First-principles data

With DFT-PBE, we obtain for orthorhombic AlCoPtNi in Pmmm a density of states within about 0.2 eV of the Fermi energy of 1.011 states/eV per atom, a ⟨vF⟩ of 2.358 10⁵ m/s, a spin polarization P close to the Fermi level of -60.38 % and a largest local spin magnetic moment μ_spin of 1.285 Bohr magnetons.
Calculations on monoclinic Ta₄Ti₂N₃ in C2/m with DFT-PBEsol yield a density of states within about 0.2 eV of the Fermi energy of 0.314 states/eV per atom.
With optB88-vdW, we obtain for monoclinic PtPdGeSi in P2₁/m (biaxial ε∥ = -0.5%, (100) plane) a density of states within about 0.2 eV of the Fermi energy of 0.281 states/eV per atom, a strain energy of 0.346 meV atom⁻¹ and an average in-plane stress (σxx + σyy)/2 (tensile > 0) of -0.863 GPa.
With DFT-PBE, we obtain for TiSTe in P-6m2 a density of states within about 0.2 eV of the Fermi energy of 0.739 states/eV per atom, a spin polarization P close to the Fermi level of 23.50 % and a largest local spin magnetic moment μ_spin of 0.233 Bohr magnetons.